{"compound": "Zr4N", "space_group": "Cmce", "method": "DFT-LDA", "remark": "doubtful: it includes the strain energy of another functional's geometry", "formation energy [eV/atom]": -0.98}
{"compound": "tetragonal Sr2IrH5", "space_group": "I4mm", "method": "MACE-MPA-0 (machine-learned potential)", "formation energy [eV/atom]": -0.64}
{"compound": "orthorhombic NbPdSi", "space_group": "Pnma", "system": "uniaxially strained by -1% along [100]", "method": "r²SCAN", "volume [Å³/atom]": 15.0}
{"compound": "SrIrNi", "space_group": "Imma", "method": "r²SCAN", "volume [Å³/atom]": 17.8}
{"compound": "tetragonal Hf2Pt2GaBi", "space_group": "P-4m2", "method": "r²SCAN", "formation energy [eV/atom]": -0.90}
{"compound": "rhombohedral CeNF", "space_group": "R-3m", "system": "in the ThNF lattice", "method": "r²SCAN", "calculated smallest direct gap [eV]": 1.095}
{"compound": "BaMgPH", "space_group": "P4/nmm", "method": "GGA-PBEsol", "volume [Å³/atom]": 21.3}
{"compound": "trigonal MgPtF6", "space_group": "P-31c", "method": "SevenNet-0 (machine-learned potential)", "elastic constant C44 [GPa]": 36.29, "Poisson's ratio (Hill average)": 0.241, "longitudinal speed of sound in a polycrystal [km/s]": 3.626, "transverse speed of sound in a polycrystal [km/s]": 2.118, "elastic Debye temperature [K]": 298.8}
{"compound": "orthorhombic MnCo2Zn3", "space_group": "Cmmm", "system": "biaxial ε∥ = +1%, (001) plane", "method": "MACE-MPA-0 (machine-learned potential)", "volume [Å³/atom]": 12.8}
{"compound": "tetragonal Mg2TiPb", "space_group": "P4/mmm", "method": "r²SCAN", "bulk modulus [GPa]": 67}
{"compound": "Hg4S3Te", "space_group": "Pm", "method": "vdW-DF3-opt2", "volume [Å³/atom]": 28.5}
{"compound": "cubic Pt7Co", "space_group": "Fm-3m", "system": "in the Ru7Co lattice", "method": "HSE", "calculated band gap [eV]": 0.00}